formula, symmetry, case, functional, remark, result
CuHf₄Rh, #123, "neutral Cu vacancy, supercell size: 24 atoms", HSEsol, -, density of states within about 0.4 eV of the Fermi level 0.540 states/eV per atom
AlN₄ScY₂, #12, "(010) slab, 4.9 Å slab", GGA-PBEsol, -, mean distance to the nearest neighbour 2.080 Å; distance between the film's outermost nuclei 3.393 Å; shortest distance between two atoms 1.838 Å
Pd8In2Bi, Cmmm, "Cd substituting for In, 1 in 6", GGA-PBEsol, -, density of states within about 0.4 eV of the Fermi level 0.525 states/eV per atom
PbSSnTe, #8, "(010) slab, 10.7 Å slab", HSE06 hybrid DFT, -, mean distance to the nearest neighbour 2.750 Å; distance between the film's outermost nuclei 8.965 Å; shortest distance between two atoms 2.429 Å
P₂SbSn₄, #166, "Bi substitutional on Sn (6-fold site), 1 out of 16", HSE06 hybrid DFT, -, density of states within about 0.4 eV of the Fermi level 0.270 states/eV per atom
BaTiO3, C2221, "Ni substituting for Ti (site 1 of 2), 1 in 6", PBEsol+DMFT, -, largest lasting moment of a d shell in the paramagnet 0.000 μB; largest instantaneous moment of a d shell 1.200 μB
CClLaN₂, #11, -, r2SCAN meta-GGA, -, shear modulus (Hill average) 38.85 GPa; Young's modulus (Hill average) 100.8 GPa; Poisson's ratio (Hill average) 0.298; longitudinal speed of sound in a polycrystal 5.509 km/s; transverse speed of sound in a polycrystal 2.957 km/s; elastic Debye temperature 389.9 K
SbTeY₂, #166, "neutral interstitial O atom, 28-atom supercell, referenced to the pure elements", MS-B86bl, doubtful: it includes the strain energy of another functional's geometry, formation energy -3.42 eV